Ti3C2O [C2/m], Mo substituting for Ti (site 1 of 2), 1 in 18 by HSE → D(E) averaged from about 0.4 eV below to about 0.4 eV above EF 0.237 states/eV per atom
Bi3SeS3 [P21/m], P substituting for Se, 1 in 4 by HSE → D(E) averaged from about 0.4 eV below to about 0.4 eV above EF 0.218 states/eV per atom
Ba2YZrO6 [C2/m, monoclinic] by AM05 → D(E) averaged from about 0.4 eV below to about 0.4 eV above EF 0.918 states/eV per atom
TaNb3V2C3 [P3m1, trigonal] by GGA-PBEsol → D(E) averaged from about 0.4 eV below to about 0.4 eV above EF 0.554 states/eV per atom
Co3Sn7 [Im-3m], Ga substituting for Sn (7-fold site), 1 in 28 by r2SCAN+SOC → D(E) averaged from about 0.4 eV below to about 0.4 eV above EF 0.392 states/eV per atom
BaCa3Al8 [P3m1] by r²SCAN → D(E) averaged from about 0.4 eV below to about 0.4 eV above EF 0.461 states/eV per atom
Fe5Pt4Pd [C2/m, monoclinic] by OFR2 → D(E) averaged from about 0.4 eV below to about 0.4 eV above EF 0.671 states/eV per atom, spin polarization ratio near the Fermi energy -39.08 %, highest spin magnetic moment among all atomic sites 2.973 μ_B
Hf3Te2 [I4/mmm], Fe substituting for Hf (13-fold site), 1 in 15 by r2SCAN+rVV10 (remark: doubtful) → D(E) averaged from about 0.4 eV below to about 0.4 eV above EF 0.506 states/eV per atom, net magnetic moment of the simulation cell (spin only) 2.51 μ_B, highest spin magnetic moment among all atomic sites 3.038 μ_B
Mg2RuPt9 [P4/mmm, tetragonal], neutral B at an interstitial site, 24 atoms/cell by GGA-PBEsol → D(E) averaged from about 0.4 eV below to about 0.4 eV above EF 0.868 states/eV per atom
LaPtIn3 [I4mm, tetragonal], Sn at the In position (9-fold site), substituted fraction x = 1/15 by HSE12s → D(E) averaged from about 0.4 eV below to about 0.4 eV above EF 0.370 states/eV per atom
Ca3Pt7Cu2 [C2/m, monoclinic], neutral antisite Cu on the Pt sublattice (6-fold site), 36 atoms/cell by MS1 → D(E) averaged from about 0.4 eV below to about 0.4 eV above EF 0.528 states/eV per atom
Pd3In [Pm-3m, cubic] by WC → D(E) averaged from about 0.4 eV below to about 0.4 eV above EF 0.773 states/eV per atom